Sc3MgGa2 in P4/mmm | DFT (r2SCAN) | average QTAIM atomic volume of Sc: 13.8 Å³ | average QTAIM atomic volume of Mg: 13.9 Å³ | average QTAIM atomic volume of Ga: 28.4 Å³
CuMgGe₂O₆ in C2/c | r2SCAN+U | average QTAIM atomic volume of Cu: 9.4 Å³ | average QTAIM atomic volume of Mg: 4.6 Å³ | average QTAIM atomic volume of Ge: 7.7 Å³ | average QTAIM atomic volume of O: 13.4 Å³
arsenic dioxide in Pnma | r2SCAN+rVV10 | average QTAIM atomic volume of As: 11.5 Å³ | average QTAIM atomic volume of O: 14.4 Å³
CaAuF4 in I4/mcm | DFT (r2SCAN) | average QTAIM atomic volume of Ca: 11.4 Å³ | average QTAIM atomic volume of Au: 19.3 Å³ | average QTAIM atomic volume of F: 13.4 Å³
Y₅Al₂Sb in I4/mcm | DFT (r2SCAN) | average QTAIM atomic volume of Y: 20.3 Å³ | average QTAIM atomic volume of Al: 34.9 Å³ | average QTAIM atomic volume of Sb: 44.1 Å³
KPrTe₂ in R3̄m | r2SCAN+rVV10 | average QTAIM atomic volume of K: 22.4 Å³ | average QTAIM atomic volume of Pr: 22.4 Å³ | average QTAIM atomic volume of Te: 52.5 Å³
Cs₂CuCdBr₆ in I4/mmm | r2SCAN+U+rVV10 | average QTAIM atomic volume of Cs: 37.4 Å³ | average QTAIM atomic volume of Cu: 12.2 Å³ | average QTAIM atomic volume of Cd: 17.1 Å³ | average QTAIM atomic volume of Br: 35.1 Å³
Au7GeBi2 in P-4m2 | DFT (r2SCAN) | average QTAIM atomic volume of Au: 20.8 Å³ | average QTAIM atomic volume of Ge: 16.4 Å³ | average QTAIM atomic volume of Bi: 24.1 Å³